Computed values

crystal, symmetry, case, method, remark, strain component in the direction normal to (001) [%]
rutile SnO₂, P4₂/mnm, -0.75% biaxial strain in the (001) plane, DFT-PBEsol, -, 0.553
CuAu-ordered GaAlN2, P-4m2, +1% biaxial strain in the (001) plane, DFT-PBEsol, doubtful, -1.093